When a (010)-oriented ordered Mg0.8Zn0.2O surface (Immm, orthorhombic) (6.3 Å thick film) is calculated with DFT-PBEsol, the calculated minimum direct band gap is 2.684 eV.
We ran DFT (LDA) on a (100)-oriented In2AlN3 surface (Cmc2_1, orthorhombic) (15.4 Å thick film) and found that its calculated minimum direct band gap is 0.815 eV.